Computed values

| compound | functional | remark | forward barrier E_a,fwd, referenced to the adsorbed reactant [eV] |
|---|---|---|---|
| MoO(C₂H₅)Cl₂* → MoOCl₂* + C₂H₅* on Mo(110) | RPBE//rev-vdW-DF2 | the saddle is mainly another motion than the bond's breaking; further bonds break past the saddle | 0.41 |
| CH₂CHO(ads) → CH₂CO(ads) + H(ads) on the Ru(0001) surface | optB88-vdW//rev-vdW-DF2 | the same calculation in rev-vdW-DF2 missed its lab check | 0.26 |